With r2SCAN, we obtain for Au migration by the vacancy mechanism in NbC [Fm-3m] (on C's site, paired with a vacancy of C) (remark: not checked against measurements) a solute–vacancy binding enthalpy at 0 K (positive when the pair is bound) of 0.00 eV.
With LDA on r2SCAN+rVV10 geometries, we obtain for a shorted capacitor of polar (Pca21) HfO2 (001) between Mo(110) electrodes (8 cation planes thick, bcc Mo strained to fit the film, abrupt single-domain model, polarization counted from cubic fluorite, with 1/2 O removed for each outermost cation at its top interface, polarized away from the top interface) (remark: not checked against measurements) an out-of-plane E-field in the film (negative if depolarizing) of 4.3 MV/cm.
With HISS, we obtain for yttrium substituting for germanium in rutile germanium oxide [P4_2/mnm, tetragonal] (net spin 1 μB at charge 0 and 0 μB at charge -1) (remark: such values missed their lab check) an effective mode energy in charge state 0, one-dimensional 0/-1 configuration coordinate of 30 meV, a reorganisation energy λ for q = -1, starting at the q = 0 equilibrium geometry of 1.59 eV, a Huang–Rhys S of the final charge state -1 after a vertical transition at the geometry of charge state 0 of 41, an effective mode energy in charge state -1, one-dimensional 0/-1 configuration coordinate of 34 meV and an emission linewidth at 0 K for electron capture by the 0 charge state of 0.62 eV.
Calculations on cobalt substituting for lanthanum in hexagonal lanthanum(III) oxide [P-3m1, trigonal] (net spin 4 μB at charge 0 and 3 μB at charge -1) with HISS (remark: the host also self-traps holes; from an extrapolated curve; such barriers missed their lab check, and real ones can be far lower) yield a classical hole capture barrier at charge -1 from the configuration coordinate diagram of 0.15 eV.
Calculations on monoclinic ZrO2, space group P21/c, with Sc on 6.25% and V on 6.25% of cation sites (stress-free, one quasi-random Zr28Sc2V2O64 cell) with HSE06 on r2SCAN+rVV10 geometries (remark: not checked against measurements) yield a total energy relative to the ferroelectric orthorhombic phase (Pca21) of -51.5 meV per formula unit.
With LAK on r2SCAN geometries, we obtain for an O atom (bonded to 3 Ga at 1.84 to 1.92 Å) in glassy Ga2O3 (defect-free, quenched sample 5) (remark: such values missed their lab check; a learned potential made the glass) a ¹⁷O quadrupolar coupling constant C_Q of 6.12 MHz.
With r2SCAN, we obtain for an extra Mo atom in hydrogenated amorphous silicon carbonitride (SiCN:H) with 21% H (charge +2, mean over cells' lowest sites) (remark: the glass is a bond-switching model; the guest binds to a flaw of the glass in some cells) an electrons lost by Mo according to Bader charge analysis of 1.29 e and a N↑ − N↓ of 1 Bohr magnetons.
With transition-state theory on HSE06//r2SCAN+rVV10, we obtain for a single Nb adatom on monolayer h-BN (remark: the same calculation in r2SCAN+rVV10 missed its lab check on barriers; the prefactor is assumed, and may be tenfold off) a jump rate per path along the easiest diffusion direction at 25 °C of 4.4e+06 s⁻¹, a jump rate per path along the easiest diffusion direction at 100 °C of 9.4e+07 s⁻¹, a jump rate per path along the easiest diffusion direction at 250 °C of 3.4e+09 s⁻¹ and a jump rate per path along the easiest diffusion direction at 400 °C of 2.6e+10 s⁻¹.